DFT results

LAK with a full core hole on r2SCAN geometries run on amorphous Ga₂O₃, O atom (neighbours Ga at 1.87 Å (which has 4 O), Ga at 1.91 Å (4 O), Ga at 1.92 Å (3 O); 3.22 Å from the defect) at an O vacancy (charge 0; the missing O was bonded to 3 Ga; nearest metals Ga at 1.4 Å, Ga at 1.7 Å, Ga at 2.5 Å, Ga at 3.3 Å and Ga at 3.4 Å), spectral broadening 1 eV, measured ZnO peak used as the energy calibration standard (remark: not checked against measurements; a learned potential made the glass) finished: O K-edge absorption cross section at the 1st of 3 peaks = 0.79 Mb, peak absorption cross section at the oxygen K edge (2nd peak out of 3) = 1.35 Mb, O K-edge XANES intensity at the top of peak 3 of 3 (as a cross section) = 0.38 Mb
r2SCAN+rVV10 run on AlN(10-10), with one NH2 on each top Al and one H on each top N, C atom (in C2H8AlN2; bonded to 3 H and C) of the adsorbed product of the step N-AlEt2* + N2H4 → N-AlEt(NHNH2)* + C2H6 (earlier: AlEt3 monomer binds at N-H and loses Et as C2H6), coverage 1.08 per nm² (remark: the product may have lower forms) finished: d(C–H) = 1.09 angstrom, C-C bond distance = 1.54 angstrom, perpendicular height above the outermost heavy atom of the adsorbate-free substrate = 2.7 angstrom